Relaxed structures from a DFT study of the etch step (*CH2)Si(CH3)3 + HF(g) + H2O(g) → *CH3 + H2O(g) + SiF(CH3)3(g) (HF breaking the last Si-C back bond, with H2O as the proton's relay) on α-cristobalite SiO2(101) with 4.9 single silanols per nm²

They can include metastable forms, forms that only their symmetry keeps from distorting, and reference structures, such as a clean host or a free molecule. Many lattices were held, and may come from another functional. Learned potentials proposed many of the starting structures, and made any amorphous part.

A slab (4 C, 1 F, 29 H, 64 O and 33 Si atoms), relaxed in r2SCAN+rVV10 with the first 40 atoms held:
131
Lattice="12.8567 0 0 -2.0524 12.6918 0 0 0 25" pbc="T T F"
H 7.08 2.814 6
H 3.353 5.987 6
H -0.375 9.16 6
H 8.755 12.333 6
H 1.73 0.184 6.474
H 10.859 3.357 6.474
H 7.132 6.53 6.474
H 3.405 9.703 6.474
O 5.86 1.102 7.332
O 2.133 4.275 7.332
O 11.262 7.448 7.332
O 7.535 10.621 7.332
Si 6.589 2.542 7.355
Si 2.862 5.715 7.355
Si -0.866 8.888 7.355
Si 8.264 12.061 7.355
Si 2.254 0.295 7.843
O 9.267 0.518 7.774
Si 11.383 3.467 7.843
O 5.539 3.691 7.774
Si 7.656 6.64 7.843
O 1.812 6.864 7.774
Si 3.929 9.813 7.843
O 10.941 10.037 7.774
O 0 2.816 7.898
O 9.129 5.989 7.898
O 5.402 9.162 7.898
O 1.675 12.335 7.898
Si 5.232 0.017 8.345
O 2.383 1.84 8.29
Si 1.505 3.19 8.345
O 11.512 5.013 8.29
Si 10.634 6.363 8.345
O 7.785 8.186 8.29
Si 6.907 9.536 8.345
O 4.058 11.358 8.29
O 7.806 2.577 8.414
O 4.078 5.75 8.414
O 0.351 8.923 8.414
O 9.481 12.096 8.414
Si 9.108 1.721 8.844
Si 5.378 4.89 8.839
Si 10.778 11.24 8.849
O 10.407 2.681 8.865
O 6.679 5.849 8.868
Si 1.654 8.066 8.862
O 2.956 9.021 8.866
O -0.772 12.19 8.868
O 5.256 0.644 9.832
O 1.542 3.827 9.827
O 10.652 7.002 9.828
O 6.898 10.167 9.833
O 8.933 1.131 10.332
O 5.176 4.249 10.305
O 10.539 10.679 10.345
O 1.492 7.51 10.375
O 0.097 2.141 11.222
Si 4.628 0.41 11.298
Si 0.882 3.558 11.27
O 9.184 5.38 11.276
Si 9.998 6.78 11.282
Si 6.261 9.989 11.304
O 1.8 11.678 11.307
O 5.466 8.577 11.367
O 3.576 1.601 11.619
O -0.143 4.762 11.609
O 9 8 11.629
O 5.277 11.208 11.662
Si 9.436 1.365 11.85
Si 5.681 4.492 11.817
Si 1.954 7.695 11.924
Si 11.094 10.862 11.855
O -0.301 10.205 11.976
O 10.896 0.721 12.094
O 7.147 3.856 12.059
O 5.826 6.071 12.105
O 9.589 2.944 12.184
O 3.429 7.08 12.183
Si 8.678 4.264 12.333
O -1.617 12.421 12.268
O 5.784 0.471 12.42
Si 12.439 1.099 12.357
O 2.026 3.545 12.413
O 11.166 6.767 12.4
Si 4.989 7.423 12.393
O 2.045 9.248 12.355
O 7.46 9.999 12.393
Si 1.206 10.627 12.393
O 8.378 0.66 12.827
Si 3.388 2.733 12.764
O 4.627 3.776 12.804
Si -0.375 5.887 12.752
O 0.902 6.874 12.843
Si 8.774 9.143 12.757
O 10.071 10.097 12.852
Si 5.062 12.319 12.851
O -0.236 1.79 13.825
O 8.784 4.855 13.86
O 5.291 7.838 13.946
O 1.298 11.243 13.889
H 1.219 12.195 14.025
H 6.181 8.174 14.134
H 0.627 1.681 14.244
O 3.218 2.002 14.202
H 9.672 4.876 14.243
O -0.745 5.166 14.166
O 8.387 8.468 14.193
H -0.372 4.289 14.32
H 5.06 10.507 14.462
C 4.878 11.589 14.518
H 9.021 7.881 14.614
H 8.097 12.277 14.582
H 7.116 5.088 14.831
H 3.828 11.689 14.823
H 3.759 2.409 14.913
H 5.86 6.018 14.859
H 8.143 1.963 15.122
O 6.266 5.243 15.278
H 7.908 10.781 15.507
C 7.76 11.865 15.538
H 5.377 4.082 15.588
F 4.799 3.34 15.879
Si 5.972 12.289 15.89
C 7.79 1.448 16.021
H 6.739 1.713 16.168
H 8.413 12.264 16.322
H 8.35 1.845 16.874
H 5.549 10.393 17.44
C 5.452 11.481 17.494
H 4.409 11.71 17.734
H 6.068 11.828 18.33

A slab (1 C, 18 H, 63 O and 32 Si atoms), relaxed in r2SCAN+rVV10 with the first 40 atoms held:
114
Lattice="12.8567 0 0 -2.0524 12.6918 0 0 0 25" pbc="T T F"
H 7.08 2.814 6
H 3.353 5.987 6
H -0.375 9.16 6
H 8.755 12.333 6
H 1.73 0.184 6.474
H 10.859 3.357 6.474
H 7.132 6.53 6.474
H 3.405 9.703 6.474
O 5.86 1.102 7.332
O 2.133 4.275 7.332
O 11.262 7.448 7.332
O 7.535 10.621 7.332
Si 6.589 2.542 7.355
Si 2.862 5.715 7.355
Si -0.866 8.888 7.355
Si 8.264 12.061 7.355
Si 2.254 0.295 7.843
O 9.267 0.518 7.774
Si 11.383 3.467 7.843
O 5.539 3.691 7.774
Si 7.656 6.64 7.843
O 1.812 6.864 7.774
Si 3.929 9.813 7.843
O 10.941 10.037 7.774
O 0 2.816 7.898
O 9.129 5.989 7.898
O 5.402 9.162 7.898
O 1.675 12.335 7.898
Si 5.232 0.017 8.345
O 2.383 1.84 8.29
Si 1.505 3.19 8.345
O 11.512 5.013 8.29
Si 10.634 6.363 8.345
O 7.785 8.186 8.29
Si 6.907 9.536 8.345
O 4.058 11.358 8.29
O 7.806 2.577 8.414
O 4.078 5.75 8.414
O 0.351 8.923 8.414
O 9.481 12.096 8.414
Si 10.776 11.238 8.849
Si 9.108 1.721 8.85
O 10.409 2.678 8.863
Si 5.379 4.891 8.851
O 6.679 5.849 8.865
Si 1.651 8.066 8.855
O 2.954 9.021 8.867
O -0.772 12.187 8.869
O 5.259 0.628 9.838
O 1.538 3.838 9.82
O 10.673 7.016 9.817
O 6.899 10.168 9.832
O 8.94 1.152 10.35
O 5.191 4.29 10.34
O 10.53 10.665 10.338
O 1.453 7.505 10.36
O 0.133 2.13 11.225
O 9.182 5.356 11.195
Si 9.984 6.762 11.246
Si 4.621 0.405 11.299
Si 0.877 3.569 11.261
O 5.445 8.551 11.303
Si 6.248 9.959 11.295
O 1.761 11.688 11.314
O 3.594 1.619 11.603
O -0.169 4.753 11.598
O 8.97 7.971 11.579
O 5.267 11.185 11.657
Si 9.427 1.392 11.876
Si 5.674 4.52 11.87
Si 1.921 7.683 11.902
Si 11.043 10.841 11.861
O -0.345 10.187 12.006
O 10.895 0.769 12.132
O 7.148 3.914 12.126
O 3.394 7.074 12.132
O 9.56 2.964 12.232
O 5.789 6.093 12.203
Si 8.691 4.318 12.346
O 2.013 9.24 12.337
O -1.659 12.397 12.27
O 5.768 0.438 12.433
Si 12.449 1.106 12.369
O 2.037 3.61 12.389
O 11.137 6.754 12.382
Si 4.94 7.455 12.392
O 7.435 9.957 12.398
Si 1.17 10.616 12.365
Si 3.36 2.747 12.742
Si -0.404 5.881 12.738
Si 8.739 9.072 12.746
O 8.37 0.653 12.837
O 4.627 3.747 12.835
O 0.869 6.875 12.834
O 10.021 10.06 12.844
Si 5.068 12.303 12.837
O -0.162 1.802 13.826
O 8.918 5.028 13.801
O 1.287 11.351 13.823
O 5.134 8.028 13.898
H 0.755 1.785 14.14
H 9.823 4.978 14.143
O 3.007 2.024 14.163
O -0.764 5.159 14.155
H 8.702 7.404 14.24
H 6.045 8.105 14.213
O 8.408 8.32 14.152
H 3.409 1.16 14.314
H -0.408 4.274 14.301
H 5.091 10.479 14.482
C 4.887 11.552 14.507
H 1.085 10.816 14.597
H 3.865 11.682 14.873
H 5.571 12.016 15.221

A slab (1 C, 18 H, 63 O and 32 Si atoms), relaxed in r2SCAN+rVV10 with the first 40 atoms held:
114
Lattice="12.8567 0 0 -2.0524 12.6918 0 0 0 25" pbc="T T F"
H 7.08 2.814 6
H 3.353 5.987 6
H -0.375 9.16 6
H 8.755 12.333 6
H 1.73 0.184 6.474
H 10.859 3.357 6.474
H 7.132 6.53 6.474
H 3.405 9.703 6.474
O 5.86 1.102 7.332
O 2.133 4.275 7.332
O 11.262 7.448 7.332
O 7.535 10.621 7.332
Si 6.589 2.542 7.355
Si 2.862 5.715 7.355
Si -0.866 8.888 7.355
Si 8.264 12.061 7.355
Si 2.254 0.295 7.843
O 9.267 0.518 7.774
Si 11.383 3.467 7.843
O 5.539 3.691 7.774
Si 7.656 6.64 7.843
O 1.812 6.864 7.774
Si 3.929 9.813 7.843
O 10.941 10.037 7.774
O 0 2.816 7.898
O 9.129 5.989 7.898
O 5.402 9.162 7.898
O 1.675 12.335 7.898
Si 5.232 0.017 8.345
O 2.383 1.84 8.29
Si 1.505 3.19 8.345
O 11.512 5.013 8.29
Si 10.634 6.363 8.345
O 7.785 8.186 8.29
Si 6.907 9.536 8.345
O 4.058 11.358 8.29
O 7.806 2.577 8.414
O 4.078 5.75 8.414
O 0.351 8.923 8.414
O 9.481 12.096 8.414
Si 9.109 1.721 8.85
Si 10.776 11.238 8.849
O 10.409 2.678 8.863
Si 5.379 4.891 8.853
O 6.68 5.848 8.865
Si 1.65 8.066 8.855
O 2.954 9.02 8.867
O -0.772 12.187 8.868
O 5.262 0.626 9.84
O 1.539 3.835 9.822
O 10.672 7.016 9.817
O 6.902 10.167 9.833
O 8.941 1.152 10.35
O 5.192 4.297 10.344
O 10.531 10.665 10.339
O 1.444 7.507 10.359
O 0.123 2.132 11.225
O 9.18 5.359 11.196
Si 9.984 6.764 11.247
Si 4.616 0.399 11.297
Si 0.875 3.567 11.262
O 5.451 8.544 11.301
Si 6.251 9.955 11.294
O 1.758 11.682 11.306
O 3.593 1.615 11.601
O -0.167 4.755 11.597
O 8.973 7.974 11.58
O 5.268 11.181 11.656
Si 9.424 1.395 11.877
Si 5.672 4.523 11.876
Si 1.917 7.681 11.9
Si 11.042 10.843 11.862
O -0.348 10.187 12.013
O 10.89 0.768 12.138
O 7.147 3.917 12.129
O 3.39 7.069 12.117
O 9.559 2.967 12.228
O 5.782 6.094 12.221
Si 8.69 4.321 12.348
O 2.012 9.238 12.336
O -1.661 12.4 12.267
O 5.757 0.426 12.438
Si 12.445 1.107 12.371
O 2.033 3.601 12.392
O 11.138 6.754 12.382
Si 4.931 7.457 12.393
O 7.436 9.957 12.4
Si 1.169 10.614 12.364
Si 3.359 2.74 12.743
Si -0.404 5.881 12.739
Si 8.741 9.073 12.749
O 8.36 0.661 12.834
O 4.625 3.742 12.835
O 0.868 6.875 12.837
O 10.019 10.066 12.846
Si 5.066 12.302 12.83
O -0.164 1.8 13.828
O 8.918 5.028 13.803
O 1.293 11.355 13.817
O 5.089 8.047 13.895
H 0.753 1.783 14.142
H 9.825 4.985 14.142
O 3.011 2.011 14.161
O -0.765 5.154 14.154
H 8.683 7.403 14.241
H 5.988 8.177 14.222
O 8.414 8.327 14.157
H 3.415 1.148 14.309
H -0.415 4.266 14.295
H 4.137 10.771 14.496
C 4.909 11.545 14.491
H 1.049 10.845 14.594
H 5.853 11.08 14.788
H 4.653 12.299 15.239
